Computed values

ωB97X-D3(BJ) run on product complex of the vapor-phase ligand redistribution GaH2(CH3) + AlH3 → GaH3 + AlH2(CH3), spin-zero state finished: separation of the aluminum and carbon atoms between which the reaction forms a bond = 1.94 angstrom, Mayer bond order for the aluminum–carbon bond established in the course of the reaction = 1.10